DFT results

Within PBE+D3(BJ), high quartz (SiO2) (remark: doubtful: it includes the strain energy of another functional's geometry) is found to have a ΔE relative to P6322 of -12.17 meV/atom.